alpha-quartz germanium oxide (P3121), molybdenum at an interstitial site (Mo_i) | HSE (remark: a lower state may be missing; less sure for a partly filled d or f shell; a charge may not be stable; an unsure finite-size correction; the carriers may be the host's own; the host's gap may be too narrow; this method missed its lab check) | transition level (+6/+5) above Ev: 0.23 eV | transition level (+6/+5) below Ec: 5.63 eV